{"formula": "Ca3SeC3", "sg": "No. 187", "case": "uniaxial strain ε = -2.25% along [0001]", "xc": "SG4", "wavenumber of the lowest-lying optical phonon at the Brillouin zone centre (negative if imaginary) [1/cm]": 78.53}
{"formula": "Hf2GeN", "sg": "No. 194", "case": "(0001)-plane biaxial strain: +1.2%", "xc": "r2SCAN meta-GGA", "wavenumber of the lowest-lying optical phonon at the Brillouin zone centre (negative if imaginary) [1/cm]": 65.14}
{"formula": "Li2Tl2STe3", "sg": "No. 5", "case": "(001)-plane biaxial strain: +1%", "xc": "HSE06 hybrid DFT", "wavenumber of the lowest-lying optical phonon at the Brillouin zone centre (negative if imaginary) [1/cm]": 42.70}
{"formula": "NiPt", "sg": "No. 166", "case": "(10-10)-plane biaxial strain: +1.5%", "xc": "r2SCAN meta-GGA", "wavenumber of the lowest-lying optical phonon at the Brillouin zone centre (negative if imaginary) [1/cm]": 123.7}
{"formula": "Ta3Ir", "sg": "Pm-3n", "xc": "MACE-MPA-0 (machine-learned potential)", "wavenumber of the lowest-lying optical phonon at the Brillouin zone centre (negative if imaginary) [1/cm]": 77.96}
{"formula": "ordered Sn0.8Ge0.2Te", "sg": "No. 166", "xc": "optB88-vdW", "wavenumber of the lowest-lying optical phonon at the Brillouin zone centre (negative if imaginary) [1/cm]": -79.96}
{"formula": "RbSrBi", "sg": "No. 129", "xc": "PET-OMat-S (machine-learned potential)", "wavenumber of the lowest-lying optical phonon at the Brillouin zone centre (negative if imaginary) [1/cm]": 29.08}
{"formula": "AgScGeO4", "sg": "No. 82", "xc": "DFT (PBEsol)", "wavenumber of the lowest-lying optical phonon at the Brillouin zone centre (negative if imaginary) [1/cm]": 57.95, "average high-frequency dielectric constant": 3.579, "isotropically averaged refractive index n(λ → ∞)": 1.892, "birefringence n∥ − n⊥ relative to the optic axis": -0.035}
{"formula": "Mg3Ge2ZnO6", "sg": "No. 6", "case": "constrained to the Mg3Sn2ZnO6 lattice", "xc": "r²SCAN+rVV10", "wavenumber of the lowest-lying optical phonon at the Brillouin zone centre (negative if imaginary) [1/cm]": -240.5}
{"formula": "Cd5ZnSSe5", "sg": "R3", "case": "+0.5% biaxial strain in the (0001) plane", "xc": "PET-OMAD-S (machine-learned potential)", "wavenumber of the lowest-lying optical phonon at the Brillouin zone centre (negative if imaginary) [1/cm]": 35.88}
{"formula": "wurtzite cadmium oxide", "xc": "r2SCAN meta-GGA", "wavenumber of the lowest-lying optical phonon at the Brillouin zone centre (negative if imaginary) [1/cm]": 58.10, "average κL at 300 K [W/(m·K)]": 14.89, "phonon thermal conductivity perpendicular to the c-axis at 300 K [W/(m·K)]": 12.74, "c-axis κ_lat at 300 K [W/(m·K)]": 19.18, "direction-averaged lattice contribution to the thermal conductivity at 300 K with every element isotopically pure [W/(m·K)]": 15.41}
{"formula": "TaTiW3", "sg": "No. 107", "xc": "SevenNet-l3i5 (machine-learned potential)", "wavenumber of the lowest-lying optical phonon at the Brillouin zone centre (negative if imaginary) [1/cm]": 89.58}
{"formula": "CdSbO2I", "sg": "No. 11", "xc": "DFT (PBEsol)", "wavenumber of the lowest-lying optical phonon at the Brillouin zone centre (negative if imaginary) [1/cm]": 44.04}
{"formula": "Cr2GaB", "sg": "No. 194", "xc": "HSE06 hybrid DFT", "wavenumber of the lowest-lying optical phonon at the Brillouin zone centre (negative if imaginary) [1/cm]": 118.9}
{"formula": "ScBiSbInO6", "sg": "No. 146", "case": "at 6 gigapascals", "xc": "DFT (PBEsol)", "wavenumber of the lowest-lying optical phonon at the Brillouin zone centre (negative if imaginary) [1/cm]": 93.53, "average high-frequency dielectric constant": 6.149, "isotropically averaged refractive index n(λ → ∞)": 2.480, "birefringence n∥ − n⊥ relative to the optic axis": -0.123}
{"formula": "Mg2Hf2Pd", "sg": "I4/mmm", "xc": "HSE06 hybrid DFT", "wavenumber of the lowest-lying optical phonon at the Brillouin zone centre (negative if imaginary) [1/cm]": 64.51}
{"formula": "BeCd2Se3", "sg": "No. 156", "xc": "DFT (PBEsol)", "wavenumber of the lowest-lying optical phonon at the Brillouin zone centre (negative if imaginary) [1/cm]": 23.17}
{"formula": "RuPt2Al4", "sg": "No. 166", "xc": "PET-OMAD-S (machine-learned potential)", "wavenumber of the lowest-lying optical phonon at the Brillouin zone centre (negative if imaginary) [1/cm]": 96.70}
{"formula": "Cs2PdTe2", "sg": "Immm", "xc": "PET-OMAD-S (machine-learned potential)", "wavenumber of the lowest-lying optical phonon at the Brillouin zone centre (negative if imaginary) [1/cm]": 42.33}
{"formula": "SrCu4Sb2", "sg": "No. 166", "case": "constrained to the SrCu4As2 lattice", "xc": "DFT (PBEsol)", "wavenumber of the lowest-lying optical phonon at the Brillouin zone centre (negative if imaginary) [1/cm]": 55.61}
{"formula": "Y2OsAgC", "sg": "No. 123", "xc": "MACE-MPA-0 (machine-learned potential)", "wavenumber of the lowest-lying optical phonon at the Brillouin zone centre (negative if imaginary) [1/cm]": 67.00}
{"formula": "HfTiNbSn", "sg": "No. 99", "xc": "HSE06 hybrid DFT", "wavenumber of the lowest-lying optical phonon at the Brillouin zone centre (negative if imaginary) [1/cm]": 124.0}
{"formula": "rock-salt ZrN", "sg": "Fm-3m", "case": "-0.8% biaxial strain in the (111) plane", "xc": "HSE06 hybrid DFT", "wavenumber of the lowest-lying optical phonon at the Brillouin zone centre (negative if imaginary) [1/cm]": 512.5}
{"formula": "Sr2Mg2SiGe", "sg": "No. 99", "case": "uniaxial strain ε = -1.5% along [110]", "xc": "PET-OMAD-S (machine-learned potential)", "wavenumber of the lowest-lying optical phonon at the Brillouin zone centre (negative if imaginary) [1/cm]": 93.75}
{"formula": "orthorhombic SrCuO2", "case": "(010)-plane biaxial strain: -2%", "xc": "r2SCAN meta-GGA", "wavenumber of the lowest-lying optical phonon at the Brillouin zone centre (negative if imaginary) [1/cm]": 80.87}
{"formula": "ordered Mg0.75Zn0.25O", "sg": "No. 65", "case": "at 8 gigapascals", "xc": "DFT (PBEsol)", "wavenumber of the lowest-lying optical phonon at the Brillouin zone centre (negative if imaginary) [1/cm]": 175.0, "average κL at 300 K [W/(m·K)]": 26.42, "direction-averaged lattice contribution to the thermal conductivity at 300 K with every element isotopically pure [W/(m·K)]": 27.85}
{"formula": "CdMgSSe", "sg": "P3m1", "xc": "DFT (PBEsol)", "wavenumber of the lowest-lying optical phonon at the Brillouin zone centre (negative if imaginary) [1/cm]": 25.12}
{"formula": "KInSe2", "sg": "P-3m1", "xc": "vdW-DF3-opt1", "wavenumber of the lowest-lying optical phonon at the Brillouin zone centre (negative if imaginary) [1/cm]": 90.06}
{"formula": "Mg2CdSc6Ga3", "sg": "No. 65", "xc": "PET-OMat-S (machine-learned potential)", "wavenumber of the lowest-lying optical phonon at the Brillouin zone centre (negative if imaginary) [1/cm]": 49.40}
{"formula": "Ru2Al3", "sg": "No. 139", "case": "uniaxial strain ε = +2% along [100]", "xc": "HSE06 hybrid DFT", "wavenumber of the lowest-lying optical phonon at the Brillouin zone centre (negative if imaginary) [1/cm]": 145.5}
{"formula": "LaPtSbO6", "sg": "No. 149", "xc": "MACE-MPA-0 (machine-learned potential)", "wavenumber of the lowest-lying optical phonon at the Brillouin zone centre (negative if imaginary) [1/cm]": 104.5}
{"formula": "Nb2V3Fe", "sg": "R-3m", "case": "-1.5% biaxial strain in the (0001) plane", "xc": "HSE06 hybrid DFT", "wavenumber of the lowest-lying optical phonon at the Brillouin zone centre (negative if imaginary) [1/cm]": 140.7}